| Crystal | Symmetry | Functional | Vibrational free energy (50 K) [meV/atom] | Vibrational free energy (100 K) [meV/atom] | Vibrational free energy (200 K) [meV/atom] | Vibrational free energy (298 K) [meV/atom] | Vibrational free energy (600 K) [meV/atom] | Vibrational free energy (1000 K) [meV/atom] |
|---|---|---|---|---|---|---|---|---|
| monoclinic MnO6TeZn2 | #15 | r2SCAN+U | 66 | 65 | 55 | 39 | -49 | -220 |
| hexagonal intermetallic HoMn6Sn6 | #191 | r2SCAN meta-GGA | 25 | 20 | -3 | -37 | -185 | -441 |